When Al at the Σ3 (111) symmetric tilt boundary about [1-10] in bcc W (GB solute coverage = 1.44 atoms nm⁻²) is calculated with RPBE (remark: the same calculation in r2SCAN missed its lab check), the segregation energy from its most stable site in bulk W (negative if bound) (most stable site) is -0.33 eV.